Simulation summary

compound	system	method	remark	kinetic isotope effect on the reverse rate constant, k_H/k_D, at 125 °C	kinetic isotope effect on the reverse rate constant, k_H/k_D, at 400 °C
O vacancy near the interface of a HfO2 and SiO2 bilayer on Si(110), HfO2 outermost	2.0 Å into the amorphous SiO2 from interface 3, the second interface of SiO2 with HfO2, total charge +1, reaction: H in the O vacancy → the vacancy + H on a nearby anion	r2SCAN + harmonic transition-state theory	one path at one site in one model; the products have a lower arrangement; only H's modes are counted, with one too many at the saddle; no tunnelling; not checked against measurements	2.3	1.6
V_O near the HfO2/Si(001) interface	1.0 Å into the amorphous HfO2 from interface 2, the lower (001) face of Si against HfO2, total charge 0, reaction: the O vacancy + H2 → 2 H on its cations	r2SCAN + harmonic transition-state theory	one path at one site in one model; the H2 is bound to the site; may include a change elsewhere in the stack; only H's modes are counted; no tunnelling; not checked against measurements	1.9	1.6
O vacancy close to the interface of polar 4H-SiC surfaces with nitrided SiO2	0.6 Å into the amorphous SiO2 from interface 2, the C face, (000-1), of 4H-SiC against nitrided SiO2, total charge 0, reaction: Si-C + H2O → Si-OH + H-C	r2SCAN + harmonic transition-state theory	one path at one site in one model; an end point may not be fully relaxed; may include a change elsewhere in the stack; only H's modes are counted; no tunnelling; not checked against measurements	1.4	1.4